* tetragonal Ag4 Al5 [I4/mmm], (1 0 0) facet, film 8.6 angstroms in thickness: DFT-PBEsol surface energy per unit area 0.99 J m-2
* Rh3Cu7 [C2/m], (110) surface, 7.0 Å film: HISS (remark: doubtful: it includes the strain energy of another functional's geometry) surface energy per unit area 1.78 J m-2
* hexagonal Al1 Sb2 Y6 [P6̄2m], (101̄0) facet, film 21.2 angstroms in thickness: HSEsol (remark: doubtful: it includes the strain energy of another functional's geometry) surface energy per unit area 0.91 J m-2
* orthorhombic Cu1 Sc1 Sr1 Te3 [Cmcm], (1 1 0) facet, film 12.1 angstroms in thickness: WC (remark: doubtful: it includes the strain energy of another functional's geometry) surface energy per unit area 0.62 J m-2
* cubic Mo1 V1 [Fd3̄m], (1 1 1) facet, film 10.5 angstroms in thickness: mBEEF (remark: doubtful: it includes the strain energy of another functional's geometry) surface energy per unit area 3.19 J m-2
* trigonal Ba2 In1 Pt4 Sn1 [P3̄m1], (101̄0) facet, film 8.0 angstroms in thickness: DFT-HSE06 (remark: doubtful: it includes the strain energy of another functional's geometry) surface energy per unit area 1.08 J m-2
* tetragonal Ir1 Pd1 Sn1 Zn1 [I4̄m2], (1 0 0) facet, film 8.3 angstroms in thickness: DFT-r2SCAN surface energy per unit area 1.25 J m-2
* tetragonal Sn2 V1 [I4/mcm], (1 0 1) facet, film 6.2 angstroms in thickness: DFT-PBEsol surface energy per unit area 1.11 J m-2
* CsCl-type VTc, (1 1 0) facet, film 8.5 angstroms in thickness: r2SCAN+SOC surface energy per unit area 3.24 J m-2
* tetragonal Cl5 Cs2 Ni1 [I4mm], (1 0 0) facet, film 18.0 angstroms in thickness: DFT (LDA) (remark: doubtful: it includes the strain energy of another functional's geometry) surface energy per unit area 0.19 J m-2
* cubic CmAs [Fm3̄m], (0 0 1) facet, film 8.7 angstroms in thickness: DFT-HSE06 (remark: doubtful: it includes the strain energy of another functional's geometry) surface energy per unit area 0.65 J m-2
* tetragonal Hf1 Mg1 Sc1 [P4/nmm], (1 0 0) facet, film 7.9 angstroms in thickness: WC (remark: doubtful: it includes the strain energy of another functional's geometry) surface energy per unit area 1.58 J m-2
* CmCl3 [P63/m], (0001) surface, 8.2 Å film: DFT-r2SCAN surface energy per unit area 0.37 J m-2
* monoclinic As1 Pt1 Sb1 [P2₁/c], (0 0 1) facet, film 12.5 angstroms in thickness: DFT (LDA) (remark: doubtful: it includes the strain energy of another functional's geometry) surface energy per unit area 1.06 J m-2
* BaSi [Pnma], (010) surface, 8.1 Å film: DFT-r2SCAN (remark: doubtful: it includes the strain energy of another functional's geometry) surface energy per unit area 0.55 J m-2
* rhombohedral Ag6 Cu1 [R3̄], (112̄0) facet, film 11.2 angstroms in thickness: DFT-HSE06 (remark: doubtful: it includes the strain energy of another functional's geometry) surface energy per unit area 0.96 J m-2